Calculated properties

NH₂-covered SiO₂(101) in the α-cristobalite phase with an areal density of 4.9 NH₂/nm², (cyclopentadienyl)tris(dimethylamido)hafnium adsorbed, 1.63 nm² cell; optB88-vdW//r2SCAN+rVV10 (remark: not checked against measurements; the slab has a lower form; the surface is metastable, as it has a lower form); molecular adsorption energy (negative if bound): -1.08 eV
Mo(110)-(2×1)-O (0.5 ML, threefold hollow sites), reaction Ru(tmm)(CO)3 → C7H5O3Ru* + H* (by C-H scission, on the surface's metal atoms; Ru(tmm)(CO)3 = tricarbonyl(trimethylenemethane)ruthenium), 1.12 nm² cell; r2SCAN+rVV10 (remark: this method missed its lab check on barriers; a lower, reacted state exists; the saddle may be that of another motion); activation barrier (from the adsorbed state): 1.05 eV
bare NiSi(010), in the setting Pnma, whose b is the shortest axis, reaction [C4H9S]* + MoO2Cl2 → Cl* + [C4H9S]MoO2Cl at a full inhibitor layer of butanethiol (bound by BuSH → C4H9S* + H*; 4.4 per nm²), less one molecule per cell,, 1.13 nm² cell, gas at 10 Pa; transition-state theory on r2SCAN+rVV10 (remark: not checked against measurements; the reference layer relaxed to a lower form; the slab has a lower form; with estimated vibrations); log10 of the reaction probability per collision (400 °C): -0.8
bare Cu(111), reaction [C3H4F3S]* + HfCl4 → Cl* + [C3H4F3S]HfCl3 at a full inhibitor layer of CF3C2H4SH (bound by CF3C2H4SH → C3H4SF3* + ½ H2; 6.1 per nm²), less one molecule per cell,, 1.48 nm² cell, gas at 10 Pa; transition-state theory on r2SCAN+rVV10 (remark: not checked against measurements; from a constrained structure, not a true saddle; the reference layer relaxed to a lower form; the separated products may be too high; with estimated vibrations); log10 of the net rate per site in s⁻¹, ignoring competing reactions (150 °C): -19.4; log10 of the net rate per site in s⁻¹, ignoring competing reactions (250 °C): -15.7; log10 of the net rate per site in s⁻¹, ignoring competing reactions (350 °C): -13.1
a-Si₃N₄ with an areal density of 4.3 per nm² for NH₂ and 4.3 per nm² for NH, tetrakis(dimethylamido)hafnium adsorbed on a full inhibitor layer of (3-aminopropyl)triethoxysilane (bound by APTES → SiC9H22NO3* + H*; 1.7 per nm²), 1.16 nm² cell; transition-state theory on ωB97M-V//r2SCAN+rVV10 (remark: not checked against measurements; one patch of a glass that a learned potential made; the reference layer relaxed to a lower form; the slab has a lower form; with estimated vibrations); log10 of the rate constant of molecular desorption in s⁻¹ (150 °C): 12.5
amorphous HfO₂ film surface with an areal OH density of 6.7/nm², reaction O-H* + Y(MeCp)3 → O-Y(MeCp)2* + MeCpH (Y(MeCp)3 = tris(methylcyclopentadienyl)yttrium), 1.19 nm² cell, gas at 10 Pa; transition-state theory on HSE06-D3(BJ)//r2SCAN+rVV10 (remark: r2SCAN+rVV10 missed its lab check on sticking probabilities; a lower path may exist; crowded by its periodic images; one patch of a glass that a learned potential made); Arrhenius activation energy of the reaction from the adsorbed state (250 °C): 0.52 eV; log10 of the rate constant of the reaction from the adsorbed state in s⁻¹ (250 °C): 7.6
bare W(110), tetrakis(dimethylamido)hafnium adsorbed on a full inhibitor layer of CF3C2H4SH (bound by CF3C2H4SH → C3H4SF3* + ½ H2; 6.1 per nm²), less one molecule per cell,, 1.48 nm² cell; transition-state theory on optB88-vdW//r2SCAN+rVV10 (remark: not checked against measurements; the reference layer relaxed to a lower form; with estimated vibrations); log10 of the rate constant of molecular desorption in s⁻¹ (150 °C): 10.6; log10 of the rate constant of molecular desorption in s⁻¹ (250 °C): 12.2
clean Ru(0001), reaction [C11H26NSi]* + HfCp(NMe2)3 → NMe2* + [C11H26NSi]Hf(C5H5)(NMe2)2* (HfCp(NMe2)3 = (cyclopentadienyl)tris(dimethylamido)hafnium) at a full inhibitor layer of (dimethylamino)dimethyl(octyl)silane (bound by SiMe2(nOct)(NMe2) → SiC12H28N* + ½ H2; 1.9 per nm²), less one molecule per cell,, 1.57 nm² cell, gas at 10 Pa; transition-state theory on r2SCAN+rVV10 (remark: not checked against measurements; from a constrained structure, not a true saddle; the reference layer relaxed to a lower form; with estimated vibrations); log10 of the prefactor of the reaction from the adsorbed state in s⁻¹ (250 °C): 8.4; log10 of the rate constant of the reaction from the adsorbed state in s⁻¹ (250 °C): -22.5